DFT results

DFT (r2SCAN) gives CoCaOS (P63mc) a mean Ca Bader volume of 12.6 Å³, a mean Co Bader volume of 12.3 Å³, a mean O Bader volume of 16.4 Å³ and a mean S Bader volume of 25.2 Å³. DFT (r2SCAN) predicts that ordered MgIn0.25Ga0.75 (P4/mmm) has a mean Mg Bader volume of 6.9 Å³, a mean In Bader volume of 36.0 Å³ and a mean Ga Bader volume of 31.7 Å³. DFT (r2SCAN) gives CoMg2La (Cmcm) a mean La Bader volume of 27.5 Å³, a mean Mg Bader volume of 12.9 Å³ and a mean Co Bader volume of 38.6 Å³. r2SCAN+rVV10 gives La3AlTiSe7 (P63) a mean La Bader volume of 21.7 Å³, a mean Al Bader volume of 5.9 Å³, a mean Ti Bader volume of 11.6 Å³ and a mean Se Bader volume of 32.2 Å³. DFT (r2SCAN) predicts that NiNbAs2 (Pnma) has a mean Nb Bader volume of 13.7 Å³, a mean Ni Bader volume of 11.6 Å³ and a mean As Bader volume of 18.2 Å³. DFT (r2SCAN) gives Zn6Au2Rh (C2/m) a mean Rh Bader volume of 17.9 Å³, a mean Au Bader volume of 19.7 Å³ and a mean Zn Bader volume of 12.2 Å³. DFT (r2SCAN) predicts that SrPt3Sn2 (P6/mmm) has a mean Sr Bader volume of 19.1 Å³, a mean Pt Bader volume of 24.2 Å³ and a mean Sn Bader volume of 18.0 Å³. DFT (r2SCAN) predicts that Pt5Ag3 (C2/m) has a mean Pt Bader volume of 16.5 Å³ and a mean Ag Bader volume of 14.8 Å³. r2SCAN+rVV10 gives AsS (C2/m) a mean As Bader volume of 22.0 Å³ and a mean S Bader volume of 26.6 Å³. DFT (r2SCAN) predicts that Zn2AgCu2 (C2/m) has a mean Cu Bader volume of 12.8 Å³, a mean Ag Bader volume of 16.7 Å³ and a mean Zn Bader volume of 12.6 Å³. DFT (r2SCAN) gives ordered Hf0.5Ti0.5Zn (P4/mmm) a mean Hf Bader volume of 16.3 Å³, a mean Ti Bader volume of 12.6 Å³ and a mean Zn Bader volume of 18.9 Å³. DFT (r2SCAN) gives Zn5La2Si3 (P4mm) a mean La Bader volume of 22.0 Å³, a mean Zn Bader volume of 16.0 Å³ and a mean Si Bader volume of 20.7 Å³. DFT (r2SCAN) gives Zn5Ni6Fe (Cmmm) a mean Fe Bader volume of 10.7 Å³, a mean Ni Bader volume of 12.0 Å³ and a mean Zn Bader volume of 11.1 Å³. DFT (r2SCAN) predicts that LiTiO(PO4) (P-1) has a mean Li Bader volume of 3.3 Å³, a mean Ti Bader volume of 6.9 Å³, a mean P Bader volume of 2.7 Å³ and a mean O Bader volume of 14.7 Å³. DFT (r2SCAN) predicts that BiIn8Ca2 (P4/mmm) has a mean Ca Bader volume of 14.5 Å³, a mean In Bader volume of 29.7 Å³ and a mean Bi Bader volume of 37.8 Å³. r2SCAN+rVV10 predicts that C8H16B2CaN4 (Ccce) has a mean Ca Bader volume of 12.5 Å³, a mean B Bader volume of 3.9 Å³, a mean C Bader volume of 10.3 Å³, a mean N Bader volume of 15.3 Å³ and a mean H Bader volume of 8.8 Å³.